{"compound": "Mn4FeSiB2", "space_group": "I4/mcm", "method": "r²SCAN", "B0 [GPa]": 182}
{"compound": "Al2O6SiZn", "space_group": "P2/c", "method": "r²SCAN", "average volume per atom [Å³ per atom]": 9.4}
{"compound": "AlB3C3", "space_group": "C2/m", "method": "HSE", "computed smallest direct gap [eV]": 2.39}
{"compound": "O5WZr", "space_group": "P21/c", "method": "r²SCAN", "magnetic moment per atom [μ_B/atom]": 0.00}
{"compound": "ClRhSe3Si", "space_group": "P21/m", "method": "r2SCAN+rVV10", "average volume per atom [Å³ per atom]": 23.8}
{"compound": "O6TiVZr", "space_group": "P21/c", "method": "r2SCAN+U", "computed smallest direct gap [eV]": 1.01}
{"compound": "CNb3", "space_group": "C2/m", "method": "r²SCAN", "theoretical density [g/cm^3]": 7.87, "E_compound − E_competing phases [meV per atom]": 106, "cohesive energy [eV per atom]": 7.07, "density of states at the Fermi energy [per eV per atom]": 0.53}
{"compound": "BNbNi", "space_group": "Pnma", "method": "r²SCAN", "shear modulus [GPa]": 171, "tensile modulus [GPa]": 423}
{"compound": "Ag2CF6O2Ru (001) surface", "space_group": "P-1", "method": "r²SCAN", "IP [eV]": 6.17}
{"compound": "Fe2MoO6", "space_group": "Cc", "method": "r2SCAN+U", "theoretical density [g/cm^3]": 5.16, "E_compound − E_competing phases [meV per atom]": 60}
{"compound": "In2MgN4Si", "space_group": "P21", "method": "r²SCAN", "magnetic moment per atom [μ_B/atom]": 0.00}
{"compound": "CaMn2P2", "space_group": "I4/mmm", "method": "r2SCAN+rVV10", "computed band gap [eV]": 0.15}
{"compound": "CsFeO4Si", "space_group": "P63", "method": "r²SCAN", "theoretical density [g/cm^3]": 3.88, "E_compound − E_competing phases [meV per atom]": 13, "cohesive energy [eV per atom]": 5.43}
{"compound": "Cs4Cu5F24GaLi2", "space_group": "P2/m", "method": "r2SCAN+U", "B0 [GPa]": 53}
{"compound": "As2Mg3N2Y2", "space_group": "R-3m", "method": "r2SCAN+rVV10", "theoretical density [g/cm^3]": 4.55, "E_compound − E_competing phases [meV per atom]": 366, "cohesive energy [eV per atom]": 4.32}
{"compound": "MgMn2P4Rh2", "space_group": "P21/m", "method": "r²SCAN", "theoretical density [g/cm^3]": 5.80, "E_compound − E_competing phases [meV per atom]": 137, "cohesive energy [eV per atom]": 4.22, "density of states at the Fermi energy [per eV per atom]": 0.37}